{"compound": "MgCdS2", "space_group": "#160", "system": "(11-20) facet, 4.1 Å film", "method": "r2SCAN meta-GGA", "E_surf [J/m^2]": 0.48}
{"compound": "Ca4Fe4P4C3N", "space_group": "#107", "method": "HSE06 hybrid DFT", "formation enthalpy [eV atom⁻¹]": -0.31}
{"compound": "Sr2PdZn5", "space_group": "P21/m", "system": "Cu substituting for Zn (3-fold site), 1 in 20", "method": "HSE06 hybrid DFT", "ΔE_sub [eV]": 0.40}
{"compound": "Al3B2As5", "space_group": "#119", "system": "(100) facet, 7.4 Å film", "method": "TASK", "ionisation energy [eV]": 4.96}
{"compound": "Li2BaSiTe4", "space_group": "#121", "system": "(100) facet, 11.2 Å film", "method": "DFT (PBEsol)", "ionisation energy [eV]": 5.49}
{"compound": "Zn4SSe2Te", "space_group": "Amm2", "system": "neutral Zn vacancy (next to 2 Se and 2 Te), 32-atom cell", "method": "HSE06 hybrid DFT", "remark": "doubtful: the k-mesh, or the interpolation on it, may be too coarse", "calculated HOMO-LUMO energy gap ΔEHL [eV]": 0.074}
{"compound": "ScTiNi", "space_group": "P-62m", "system": "Nb substituting for Sc, 1 in 9", "method": "SCAN+rVV10", "density of states N(E) averaged over approximately EF ± 0.4 eV [states/eV per atom]": 0.834}
{"compound": "Ru2CoAl3", "space_group": "#164", "system": "(11-20) facet, 10.4 Å film", "method": "r2SCAN meta-GGA", "remark": "doubtful", "magnetic moment per atom [μ_B/atom]": 0.08}
{"compound": "Hf2SnS4Se2", "space_group": "#8", "system": "sheet, 2 layers", "method": "DFT-LDA", "remark": "doubtful", "ionisation energy [eV]": 6.13}
{"compound": "DyTiGe", "system": "(001) film, about 8 Å thick, with Lu for the outermost Dy", "method": "LDA (VWN)", "density of states N(E) averaged over approximately EF ± 0.2 eV [states/eV per atom]": 0.765}
{"compound": "Ag2Cu2Al3", "space_group": "#160", "system": "Pd_{Cu} (next to 6 Al and 6 Cu), 1 in 8", "method": "HSE06 hybrid DFT", "density of states N(E) averaged over approximately EF ± 0.4 eV [states/eV per atom]": 0.237}
{"compound": "AgCu2Zn3", "space_group": "#123", "system": "(110) facet, 6.0 Å film", "method": "r²SCAN+SOC", "E_surf [J/m^2]": 1.28}
{"compound": "LaNi6Ge4", "space_group": "#187", "method": "SOGGA", "density of states N(E) averaged over approximately EF ± 0.4 eV [states/eV per atom]": 0.589}
{"compound": "V2MnPd8", "system": "(100) film, about 13 Å thick (on the ordered crystal's own axes)", "method": "HSE12s", "remark": "doubtful", "work function Φ [eV]": 4.00}
{"compound": "K2NaCrH6", "space_group": "#225", "method": "MACE-MPA-0+D3(BJ) (machine-learned potential)", "cell volume per atom [Å³ per atom]": 13.0}
{"compound": "Sr4AuGa", "space_group": "#123", "system": "(110) facet, 8.2 Å film", "method": "r2SCAN meta-GGA", "E_surf [J/m^2]": 0.51}
{"compound": "Ca3GeN3", "space_group": "R-3", "method": "r²SCAN+rVV10", "calculated largest energy gap near the Fermi level [eV]": 0.823, "calculated HOMO-LUMO energy gap ΔEHL [eV]": 0.740}
{"compound": "RbK4F5", "space_group": "#12", "method": "HISS", "calculated electronic band gap [eV]": 9.09}
{"compound": "MnN (manganese mononitride)", "space_group": "#87", "method": "PBEsol+DMFT", "maximum PM-phase persistent d-shell moment [Bohr magnetons]": 0.471, "largest instantaneous d-electron local moment [Bohr magnetons]": 2.071, "quasiparticle mass enhancement 1/Z": 1.642}
{"compound": "LaYOs4", "space_group": "#216", "system": "Lu_{Y}, 1 in 4", "method": "AM05", "density of states N(E) averaged over approximately EF ± 0.4 eV [states/eV per atom]": 1.119}
{"compound": "HfMoCr4", "space_group": "#216", "system": "neutral Va_{Cr}, 24-atom cell, from the pure elements", "method": "DFT (PBEsol)", "ΔEf [eV]": 2.59}
{"compound": "Be8PO7", "space_group": "#9", "system": "middle pair", "method": "DFT (PBEsol)", "cell spin magnetic moment [Bohr magnetons]": 2, "maximum local spin moment [Bohr magnetons]": 0.311}
{"compound": "Na3GaI4", "space_group": "#139", "system": "Si_{Ga}, 1 in 4", "method": "DFT (PBEsol)", "ΔE_sub [eV]": 2.48}
{"compound": "Nb3Se5", "space_group": "#1", "system": "neutral Va_{Se} (site 7 of 10), 48-atom cell", "method": "HSEsol", "calculated HOMO-LUMO energy gap ΔEHL [eV]": 0.022}